{"compound": "W3VS6Se2", "space_group": "Imm2, orthorhombic", "system": "neutral S antisite on the Se site (S_Se), 24-atom cell, from the pure elements", "method": "r2SCAN+D3(BJ)", "formation energy [eV]": -0.58}
{"compound": "Ga6PAs5", "space_group": "P-4m2, tetragonal", "system": "neutral Ga vacancy defect (Vac_Ga) (site 2 of 3), 24-atom cell, from the pure elements", "method": "hybrid DFT (HSE06)", "remark": "doubtful: it includes the strain energy of another functional's geometry", "formation energy [eV]": 4.21}
{"compound": "Li2MgTiO4", "space_group": "I-4m2, tetragonal", "system": "neutral Ti antisite on the Mg site (Ti_Mg), 40-atom cell, from the pure elements", "method": "DFT (r2SCAN)", "formation energy [eV]": -0.48}
{"compound": "Ti2TaNbC4", "space_group": "R-3m, rhombohedral", "system": "neutral Ti vacancy defect (Vac_Ti), 32-atom cell, from the pure elements", "method": "BEEF-vdW", "remark": "doubtful: it includes the strain energy of another functional's geometry", "formation energy [eV]": 6.44}
{"compound": "ZrNbCN", "space_group": "Pmm2, orthorhombic", "system": "neutral Zr vacancy defect (Vac_Zr) (next to 4 C and 2 N), 32-atom cell, from the pure elements", "method": "DFT (PBEsol)", "formation energy [eV]": 5.57}
{"compound": "La6ZrO12", "space_group": "R-3", "system": "neutral La interstitial, 38-atom cell, from the pure elements", "method": "SevenNet-l3i5 (machine-learned potential)", "formation energy [eV]": -7.51}
{"compound": "Nb3Ru7Ir2", "space_group": "P-4m2, tetragonal", "system": "neutral Ru vacancy defect (Vac_Ru) (site 4 of 4), 48-atom cell, from the pure elements", "method": "hybrid DFT (HSE06)", "remark": "doubtful: it includes the strain energy of another functional's geometry", "formation energy [eV]": 2.67}
{"compound": "Ni8Si", "space_group": "I4/mmm, tetragonal", "system": "neutral H interstitial (H_i), 27-atom cell, Ni-rich", "method": "r2SCAN+rVV10", "remark": "doubtful: it includes the strain energy of another functional's geometry", "formation energy [eV]": 0.02}
{"compound": "SrAg4In8", "space_group": "C2/m, monoclinic", "system": "neutral In vacancy defect (Vac_In) (14-fold site), 26-atom cell, from the pure elements", "method": "DFT (r2SCAN)", "formation energy [eV]": 0.48}
{"compound": "Y2Ir3Ga", "space_group": "R-3m, rhombohedral", "system": "neutral Ga antisite on the Ir site (Ga_Ir), 24-atom cell, from the pure elements", "method": "PET-OMAD-S (machine-learned potential)", "formation energy [eV]": 0.12}
{"compound": "MoRh7", "space_group": "Fm-3m, cubic", "system": "neutral Rh vacancy defect (Vac_Rh) (next to 2 Mo and 10 Rh), 32-atom cell, Mo-rich", "method": "DFT (r2SCAN)", "formation energy [eV]": 2.03}
{"compound": "LaRu2GeP", "space_group": "I4mm, tetragonal", "system": "neutral La interstitial (La_i), 25-atom cell, from the pure elements", "method": "DFT (r2SCAN)", "formation energy [eV]": 6.30}
{"compound": "TaNbAs2", "space_group": "Imm2", "system": "neutral Ta-on-Nb antisite, under -2.4% of biaxial strain in the (001) plane ({001} on the underlying tetragonal axes), 36-atom cell, from the pure elements", "method": "revTPSS", "remark": "doubtful: it includes the strain energy of another functional's geometry", "formation energy [eV]": 0.26}
{"compound": "Cs3RbAg2Bi2", "space_group": "Pm, monoclinic", "system": "neutral Ag vacancy defect (Vac_Ag), 32-atom cell, from the pure elements", "method": "hybrid DFT (HSE06)", "remark": "doubtful: it includes the strain energy of another functional's geometry", "formation energy [eV]": 1.11}
{"compound": "InAl4P4Sb", "space_group": "R3m", "system": "neutral P-on-In antisite, 40-atom cell, from the pure elements", "method": "r2SCAN+D3(BJ)-ATM", "formation energy [eV]": 2.28}
{"compound": "Sc8InS4", "space_group": "I4/m, tetragonal", "system": "neutral Sc vacancy defect (Vac_Sc) (site 1 of 2), 26-atom cell, from the pure elements", "method": "hybrid DFT (HSE06)", "remark": "doubtful: it includes the strain energy of another functional's geometry", "formation energy [eV]": 2.01}
{"compound": "RhPtPdSn", "space_group": "Pmmm, orthorhombic", "system": "neutral Pd antisite on the Pt site (Pd_Pt), 32-atom cell, from the pure elements", "method": "MACE-MPA-0 (machine-learned potential)", "formation energy [eV]": -0.01}
{"compound": "TiNbSi4", "space_group": "C2/m, monoclinic", "system": "neutral Si vacancy defect (Vac_Si) (next to 1 Nb, 4 Si and 3 Ti), 36-atom cell, from the pure elements", "method": "DFT (PBEsol)", "formation energy [eV]": 0.68}
{"compound": "rock-salt zinc(II) oxide", "space_group": "Fm-3m, cubic", "system": "neutral O vacancy defect (Vac_O), 32-atom cell, Zn-rich", "method": "PET-OMat-S (machine-learned potential)", "formation energy [eV]": 1.45}
{"compound": "Y2Ni4Ga3Si", "space_group": "P-4m2", "system": "neutral Y vacancy, 30-atom cell, from the pure elements", "method": "DFT (r2SCAN)", "formation energy [eV]": 4.49}
{"compound": "CaYIr4", "space_group": "F-43m, cubic", "system": "neutral B interstitial (B_i), 24-atom cell, from the pure elements", "method": "DFT (r2SCAN)", "formation energy [eV]": 1.43}
{"compound": "AgNi5Te8", "space_group": "I-4m2, tetragonal", "system": "neutral Te vacancy defect (Vac_Te) (next to 1 Ag and 3 Ni), 28-atom cell, from the pure elements", "method": "DFT (PBEsol)", "formation energy [eV]": 0.98}
{"compound": "GdCo3Ga2", "space_group": "P6/mmm, hexagonal", "system": "neutral Gd vacancy defect (Vac_Gd) (6-fold site), 36-atom cell, from the pure elements", "method": "DFT (r2SCAN)", "remark": "doubtful", "formation energy [eV]": 2.44}
{"compound": "V2HfTa2C5", "space_group": "R3m, rhombohedral", "system": "neutral vanadium vacancy defect (Va_V) (site 1 of 2), 40-atom cell, from the pure elements", "method": "PET-OMat-S (machine-learned potential)", "formation energy [eV]": 4.41}